DFT results

Compound & System & Theory & Remark & ¹⁷O quadrupolar coupling constant C_Q [MHz] & Electric-field-gradient (EFG) asymmetry η \\
\hline
low-density amorphous InGaZnO4 (4.75 g/cm³) & O atom (bonded to 2 In, 1 Ga and 1 Zn at 1.94 to 2.32 Å), defect-free, quenched sample 3 & r²SCAN & such values missed their lab check; a learned potential made the glass & 1.94 & 0.42 \\